Computed values

We ran r2SCAN+rVV10//rev-vdW-DF2 on the reaction H2* → 2 H* on Co/Si-terminated CoSi(100) precovered with 13.7 Si per nm² (simulation cell of 1.17 nm² in the surface plane) (remark: the same calculation in rev-vdW-DF2 missed its lab check on clean surfaces' barriers; the slab's lower magnetic state isn't used) and found that its forward barrier E_a,fwd, referenced to the adsorbed reactant is 0.59 eV, its E_a,rev (from separately adsorbed products) is 1.63 eV and its transition-state energy relative to the gas-phase reactant is 0.54 eV.
We ran HISS on Si dangling-bond defect of the N_2O≡Si type near the interface of Si4O5N2 on Si(001) (1.9 Å into the amorphous Si4O5N2 from interface 1, total charge 0, reaction: Si-Cl + H2O → Si-OH + HCl) (remark: one path at one site in one model; not checked against measurements) and found that its reaction energy, ΔE is -0.40 eV.
We ran PBEsol on r2SCAN geometries on vanadium interstitial in amorphous Cu50Zr50 (relaxation started from the biggest holes in the network, averaged over sites) (remark: the same calculation in r2SCAN missed its lab check; a learned potential made the glass; single hops understate the barrier to diffusion) and found that its migration barrier of the lowest-energy single hop, relative to its starting site is 0.65 eV.
We ran r2SCAN+rVV10 on Y-doped rocksalt ZnO with Y on 12.5% of cation sites and charge-compensating cation vacancies on 6.25% (cell and ions relaxed to zero stress, single Zn39Y6O48 SQS cell) and found that its mean Zn charge state from Bader partitioning, positive for electron loss is 1.32 e, its mean Y charge state from Bader partitioning, positive for electron loss is 2.19 e and its mean O charge state from Bader partitioning, positive for electron loss is -1.35 e.
We ran r2SCAN+rVV10 on the band of the Hf-O stretch of OH bonded to Hf (the 3rd highest in wavenumber of 3 such; one mode per cell) at the reacting site after the step O-Hf(C5H5)(OH)2* + H2O → O-Hf(OH)3* + CpH (earlier: HfCp(NMe2)3 binds at O-H and loses NMe2 as HNMe2, then H2O replaces the grafted group's NMe2 with OH, releasing HNMe2 (twice)) on α-cristobalite SiO2(101) with 4.9 single silanols per nm² (1.6 nm² cell) (remark: such values missed their lab check in r2SCAN+rVV10; the product may have lower forms; less sure, as it couples to atoms that were held) and found that its vibrational frequency in the harmonic approximation is 574 1/cm.
When the product complex of the gas-phase ligand exchange Co(tmeda)Cl2 + Al(C2H5)3 → Co(tmeda)(C2H5)Cl + Al(C2H5)2Cl (quartet; tmeda: tetramethylethylenediamine) is calculated with r2SCAN-D4//ωB97X-D3(BJ) (remark: not checked against measurements), the H(298 K) − ΣH(free reactants, 298 K) is -103.2 kJ/mol.
We ran PBEsol on HSE06 geometries on the chlorine-germanium pair (Cl(O)–Ge(Zr)) in monoclinic zirconium oxide (charge 0, spin 1/2, on the O site with 3 Zr at a mean 2.09 Å, about C1 symmetry, nucleus: Ge with 4 O at 1.82 to 2.16 Å and 1 Cl at 2.43 Å, part of the defect and with the most spin) (remark: this charge is never the stable one; the sign means little, as η is near 1) and found that its germanium-73 quadrupole coupling constant (QCC) is -26.2 MHz.
We ran r²SCAN on the beryllium-indium pair (Be(Ga)–In(Ga)) in wurtzite gallium(III) nitride (net charge -1 e) (remark: such values missed their lab check) and found that its initial-state chemical shift of the nitrogen 1s binding energy for one atom 1.1 Å from the centre of the defect, referenced to the perfect lattice is -0.97 eV, its average change in nitrogen 1s binding energy from its perfect-crystal value for 2 atoms 2.4 Å from the defect center (initial-state approximation) is -0.82 eV, its average change in nitrogen 1s binding energy from its perfect-crystal value for 2 atoms 2.7 Å from the defect center (initial-state approximation) is -0.52 eV, its initial-state chemical shift of the nitrogen 1s binding energy for one atom 3.2 Å from the centre of the defect, referenced to the perfect lattice is -0.88 eV, its initial-state chemical shift of the nitrogen 1s binding energy for one atom 3.5 Å from the centre of the defect, referenced to the perfect lattice is -0.44 eV and its initial-state chemical shift of the nitrogen 1s binding energy for one atom 3.6 Å from the centre of the defect, referenced to the perfect lattice is -0.50 eV.